When YLa5F18 (space group Cm) is calculated with r2SCAN, the net spin moment is 0.0 μB per atom.
When full-Heusler InFeCo2 is calculated with phonons alone in PBEsol, with the spins held in order, at 300 K, the intrinsic (phonon-limited) resistivity ρ at room temperature is 5.53 μΩ-cm and the electron MFP for e-ph scattering ℓ_e-ph(300 K) is 24.1 nm.
We ran r²SCAN+U on FeF2 (space group Pbca) and found that its ΔH_f is -2.5 eV atom⁻¹. As measured, FeF2 (P42/mnm) has a formation enthalpy of -711.6 kJ/mol, or -2.458 eV/atom (298 K).
When Sc2Se3 (space group R-3) is calculated with r2SCAN, the calculated smallest valence-to-conduction band separation at the same k-point is 1.50 eV. Measurements on Sc2Se3 (Fddd) find a band gap of 2.13 eV.
We ran r2SCAN on Pd5SrP3 (space group Cmcm) and found that its ΔH_f is -0.7 eV atom⁻¹.
We ran r2SCAN on Ti11Li4B6O12 (space group P31m) and found that its maximum local magnetic moment is 0.50 Bohr magnetons, its volume magnetization μ_0M is 0.00 T, its absolute DOS spin polarization at E_F is 0.0 % and its magnetic energy difference ΔE = E_other − E_FM (lowest-energy other order) is -7 meV per magnetic atom.
We ran r²SCAN+rVV10, averaged at 300 K on SnCrTlS4 (space group P2/m) and found that its average hole effective mass is 0.53 m₀.
When Pt2PdMg2Na (space group P4/mmm) (compare: mixture) is calculated with LDA, the V_LDA is 15.57 Å³ per atom and the energy of formation ΔE_f (DFT-LDA) is -0.557 eV atom⁻¹.